Simulation summary

GGA-PBE run on Mg2PdPt (C2/m, no. 12) finished: ⟨dNN⟩ (Mg site, 12-fold coordination) = 2.877 Å